Calculated properties

wurtzite BeO (space group P63mc), B on Be's site next to F on O's site, charge -1, C1 symmetry by PBEsol at r²SCAN's lattice → mean distance from B to 2 O neighbours (for the defect's B) 1.534 Å, mean distance from F to 2 Be neighbours (for the defect's F) 1.587 Å